DFT results

DFT (r2SCAN) predicts that a Cl_Br center (next to 2 Mg and 1 Ni) in NiMg2Br6 (space group C2/m) (substituted fraction x = 1/18) has a net spin moment of the cell of 6 μB and a largest spin moment on one atom of 1.565 μB.
DFT (r2SCAN) predicts that a Cl_O center (3-fold site) in NiNaAsO4 (space group R-3) (substituted fraction x = 1/24) has a net spin moment of the cell of 11 μB and a largest spin moment on one atom of 1.692 μB.
DFT-PBEsol gives a P_O center (site 2 of 3) in Al2BiLaO6 (space group Imm2) (dopant: P, 16.7%) (remark: doubtful) a net spin moment of the cell of 0.179 μB and a largest spin moment on one atom of 0.079 μB.
N12 gives As substituting for S in Y2S2Se (space group Immm) (1 in 14) a net spin moment of the cell of 0.999 μB and a largest spin moment on one atom of 0.274 μB.
r2SCAN+rVV10 predicts that a neutral V_Cd center (site 3 of 4) in ZnCd4SeTe4 (space group Cm) (30-atom simulation cell) (remark: doubtful: the moment doesn't fit the electron count, so bands are partly filled on this k-mesh) has a net spin moment of the cell of 0.778 μB and a largest spin moment on one atom of 0.117 μB.
DFT-PBEsol gives substitutional vanadium on the titanium site in TiHfSr2O6 (space group C2/m) (substituted fraction x = 1/4) a net spin moment of the cell of 1 μB and a largest spin moment on one atom of 0.751 μB.
rMS-RPBEl predicts that Fe substituting for Sn in CdSnPSb (space group I212121) (1 in 8) has a net spin moment of the cell of 4.074 μB and a largest spin moment on one atom of 3.259 μB.
r2SCAN+rVV10 gives Cd substituting for Na (site 2 of 2) in Na3LiI4 (space group Cmmm) (1 in 12) a net spin moment of the cell of 1 μB and a largest spin moment on one atom of 0.496 μB.
DFT (r2SCAN) gives a Cd_Al center (site 2 of 2) in Al2InN3 (space group R3) (substituted fraction x = 1/8) (remark: doubtful: the moment doesn't fit the electron count, so bands are partly filled on this k-mesh) a net spin moment of the cell of 0.750 μB and a largest spin moment on one atom of 0.208 μB.
DFT-PBEsol predicts that an In_Si center in ZrHf2SiC4 (space group P3m1) (substituted fraction x = 1/4) (remark: doubtful) has a net spin moment of the cell of 0.268 μB and a largest spin moment on one atom of 0.039 μB.
MS1 predicts that a neutral H_i center in double perovskite BiNaCs2F6 (30-atom simulation cell) has a net spin moment of the cell of 0.998 μB and a largest spin moment on one atom of 0.404 μB.
DFT (LDA) gives Ti substituting for Ca in Ca3Bi2Sb (space group P63/mcm) (16.7% Ti) (remark: doubtful) a net spin moment of the cell of 0.500 μB and a largest spin moment on one atom of 0.479 μB.
DFT (r2SCAN) gives Ag substituting for Hg (site 1 of 2) in BeHg3S4 (space group I-42m) (1 in 24) a net spin moment of the cell of 0.921 μB and a largest spin moment on one atom of 0.151 μB.
EV93 predicts that S substituting for O (site 2 of 8) in HfTi2VO8 (space group Cm) (1 in 32) has a net spin moment of the cell of 4.002 μB and a largest spin moment on one atom of 0.992 μB.
DFT (r2SCAN) predicts that a Te_V center in scheelite-type scandium vanadate (substituted fraction x = 1/4) has a net spin moment of the cell of 1 μB and a largest spin moment on one atom of 0.404 μB.
PBEsol+U+SOC predicts that a Gd_In center in blue gold (In2Au) (substituted fraction x = 1/16) has a net spin moment of the cell of 7.334 μB, a largest spin moment on one atom of 6.917 μB and a largest orbital moment on one atom, in size of 0.002 μB.
DFT (r2SCAN) predicts that a Sc_Mg center in rocksaline MoMgN2 (substituted fraction x = 1/8) (remark: doubtful: the moment doesn't fit the electron count, so bands are partly filled on this k-mesh) has a net spin moment of the cell of 0.876 μB and a largest spin moment on one atom of 0.092 μB.
DFT-PBEsol gives a H_O center (next to 1 Al and 1 Si) in sillimanite (Al2SiO5) (substituted fraction x = 1/20) a net spin moment of the cell of 1 μB and a largest spin moment on one atom of 0.087 μB.
r2SCAN+D3(BJ)-ATM predicts that a neutral V_N center (3-fold site) in Hf3N2O3 (space group Cmc2_1) (32-atom simulation cell) has a net spin moment of the cell of 1 μB and a largest spin moment on one atom of 0.083 μB.
DFT (r2SCAN) gives a Sn_V center in Mg3V2O8 (magnesium orthovanadate) (space group Cmce) (substituted fraction x = 1/4) a net spin moment of the cell of 1 μB and a largest spin moment on one atom of 0.359 μB.
DFT-PBEsol gives a Sb_Te center in Ga2Se2Te (space group I4_1md) (substituted fraction x = 1/6) a net spin moment of the cell of 1 μB and a largest spin moment on one atom of 0.341 μB.
DFT (r2SCAN) predicts that S substituting for Cl (12-fold site) in Ba2SrCl6 (space group P-62m) (5.56% S) has a net spin moment of the cell of 1 μB and a largest spin moment on one atom of 0.772 μB.
DFT (r2SCAN) gives Cu substituting for Mg in MgTa2O6 (space group P42/mnm) (1 in 4) a net spin moment of the cell of 1 μB and a largest spin moment on one atom of 0.714 μB.
DFT (r2SCAN) predicts that a neutral Cu_S center (site 1 of 3) in Cu2UBa2S5 (space group C2/m) (30-atom simulation cell) has a net spin moment of the cell of 7 μB and a largest spin moment on one atom of 2.312 μB.